DFT results

With DFT (PBEsol), we obtain for rhombohedral MgCdZnWO<sub>6</sub> [R3] an ε<sub>s</sub> of 24.8.

Calculations on Ca4AsTe2Cl [I4/mmm] with DFT (PBEsol) yield an ε<sub>s</sub> of 19.1.

With DFT (PBEsol), we obtain for tetragonal MgAg<sub>2</sub>SiSe<sub>4</sub> [I-4] (remark: without LO-TO splitting) a highest optical phonon frequency at Γ of 389 cm^-1.

With DFT (PBEsol), we obtain for cubic PdCu<sub>4</sub>Bi [F-43m] a density of states within about 0.2 eV of the Fermi energy of 0.401 states/eV per atom, a Voigt–Reuss–Hill shear modulus of 30.03 GPa, an E<sub>Hill</sub> of 83.94 GPa, an elastic stiffness coefficient c<sub>11</sub> of 170.7 GPa, an elastic stiffness coefficient c<sub>12</sub> of 119.1 GPa and an elastic stiffness coefficient c<sub>44</sub> of 33.22 GPa.

With PBEsol+D3(BJ), we obtain for tetragonal BeCdSn<sub>2</sub>Bi<sub>4</sub> [I-4] (remark: doubtful: it includes the strain energy of another functional's geometry) a heat of formation of 0.25 eV per atom.

Calculations on rhombohedral RbAgBr<sub>2</sub> [R-3m] (on the lattice of RbKBr2) with hybrid DFT (HSE06) yield a computed E<sub>g</sub>^dir of 3.450 eV.

With hybrid DFT (HSE06), we obtain for tetragonal Sc<sub>2</sub>TiGaO [P4/mmm] a magnetic moment per atom of 0.32 μ_B/atom.

Calculations on CsAgF6 [R-3m] (at 1.5 GPa) with DFT (r2SCAN) (remark: doubtful: two programs disagree under PBEsol) yield a birefringence Δn (n<sub>e</sub> − n<sub>o</sub>) of -0.033.